Q: What does MACE-MPA-0 (machine-learned potential) give for Mg6Cd2Zn4Te3S9 [Pm, monoclinic]?
A: The mixing energy relative to Mg3CdZn2S6 and Mg3CdZn2Te6 in the R3m structure is 74.95 meV/atom.